mTASK gives FeO2 in P42nm (-0.8% uniaxial strain along [100]) a highest spin moment of any atom of 3.398 Bohr magnetons. r2SCAN+rVV10 predicts that Bi2 Cr1 In1 O6 in R3, No. 146 has a highest spin moment of any atom of 2.557 Bohr magnetons. r2SCAN+rVV10 gives Al1 Cl6 Ru1 in R-3m, No. 166 (remark: not the ground state) a highest spin moment of any atom of 0.756 Bohr magnetons. rVV10+SOC gives H1 I2 Nd1 in P6_3/mmc, No. 194 (constrained to the LaHI2 lattice) a highest spin moment of any atom of 2.889 Bohr magnetons and a magnitude of the largest atomic orbital magnetic moment of 0.790 Bohr magnetons. AM05 gives Ca1 Mn1 O8 S2 in C2/m, No. 12 (constrained to the CaCoS2O8 lattice) a highest spin moment of any atom of 4.104 Bohr magnetons. HSE06+D3(BJ) predicts that I4 Mg1 V1 in P2/m, No. 10 has a highest spin moment of any atom of 2.796 Bohr magnetons. LDA gives Ag1 Fe1 O2 in I-42d, No. 122 a highest spin moment of any atom of 3.524 Bohr magnetons. PBEsol gives Ba2OsBiO6 in R-3 (at 1.5 GPa) (remark: not the ground state) a highest spin moment of any atom of 1.495 Bohr magnetons.